Calculated properties

Task: estimate the AM05 result for rhombohedral CoAgSn6 (R-3, No. 148).
Answer: density of states within about 0.2 eV of the Fermi energy 0.490 states/eV per atom

Q: What does PBEsol give for hexagonal ordered Hf0.5Zr0.5N (P-6m2, No. 187) (initial symmetry P3m1)?
A: The density of states within about 0.2 eV of the Fermi energy is 0.261 states/eV per atom and the relative total energy (P-6m2 phase taken as zero) is 0.02 meV per atom.

Q: What does LDA give for rhombohedral TiVN2 (R-3m, No. 166)?
A: The density of states within about 0.2 eV of the Fermi energy is 0.583 states/eV per atom.

Task: estimate the HSE06+D3(BJ) result for monoclinic HfZrTiTe6 (Cm, No. 8).
Answer: density of states within about 0.2 eV of the Fermi energy 0.176 states/eV per atom

Task: estimate the LDA result for tetragonal CoNi5Al (I4mm, No. 107).
Answer: density of states within about 0.2 eV of the Fermi energy 1.275 states/eV per atom, near-EF spin polarization -65.12 % and max. atomic spin moment ms 1.609 Bohr magnetons

Q: What does LDA give for tetragonal Hf3Pd5 (P4/mmm, No. 123)?
A: The density of states within about 0.2 eV of the Fermi energy is 0.501 states/eV per atom.

Task: estimate the BLYP result for Ba2In7Sn (P-4m2) (-0.5% uniaxial strain along [110]) (remark: doubtful).
Answer: density of states within about 0.2 eV of the Fermi energy 0.292 states/eV per atom

Q: What does PBEsol give for monoclinic Ni2CuSe6 (C2/m, No. 12) (-1% [010] uniaxial strain)?
A: The density of states within about 0.2 eV of the Fermi energy is 0.531 states/eV per atom, the E(ε) − E(0) is 0.591 meV per atom and the uniaxial tensile stress (negative in compression) is -1.191 GPa.